We ran rev-vdW-DF2 on an isolated sheet of Hf2Sn3S9Se (Cm, no. 8) (layer count 1) and found that its EA is 5.5 eV.

When Ag2SiTe3 (010) (P2_1/c, no. 14) (film thickness 10.9 Å) is calculated with optB88-vdW, the EA is 4.2 eV.